DFT results

* TlH2PO4 (P21/c): DFT-r2SCAN calculated direct band gap 4.75 eV, calculated energy gap including spin-orbit interaction 4.46 eV
* orthorhombic Be(NH$_{3}$)$_{4}$Cl$_{2}$ (Pna2$_{1}$): r2SCAN+rVV10 electron occupation of the 2p subshell per nitrogen atom 4.3, occupied N 2p band center relative to the valence band maximum -4.91 eV, electron occupation of the 1s subshell per hydrogen atom 0.5, occupied H 1s band center relative to the valence band maximum -5.92 eV, electron occupation of the 3p subshell per chlorine atom 5.7, occupied Cl 3p band center relative to the valence band maximum -0.25 eV
* rhombohedral Cs$_{4}$CdP$_{2}$ (R$\bar{3}$m): r2SCAN+rVV10 volume per atom 44.2 Å3/atom
* Fe2CoIr5 (I4/mmm): DFT-r2SCAN calculated energy gap including spin-orbit interaction 0.00 eV
* K2BeGeSe4 (I-4): r2SCAN+rVV10 volume per atom 26.0 Å3/atom
* rhombohedral NaCaCl$_{3}$ (R$\bar{3}$): r2SCAN+rVV10 shifted to the HSE06 gap refractive index in the long-wavelength limit 1.63, optical dielectric constant 2.66, index of refraction at 589 nm 1.65, optical anisotropy Δn in the long-wavelength limit 0.008, birefringence at 589 nm 0.009, Abbe number (ν$_{d}$) 47
* Zr6IrPd (I4/mmm): DFT-r2SCAN interband part of Im ε(ω) at a photon energy of 0.5 eV 88, interband part of Im ε(ω) at a photon energy of 0.75 eV 72, interband part of Im ε(ω) at a photon energy of 1 eV 46, interband part of Im ε(ω) at a photon energy of 1.25 eV 40, interband part of Im ε(ω) at a photon energy of 1.5 eV 35, interband part of Im ε(ω) at a photon energy of 2 eV 24
* triclinic CuICl (P$\bar{1}$): r2SCAN+rVV10 shifted to the HSE06 gap refractive index at 589 nm for light polarized at 39° to a 2.24, refractive index n for 589 nm light polarised at 8° to the c axis 4.36, refractive index n at 44° from [010] (λ = 589 nm) 7.08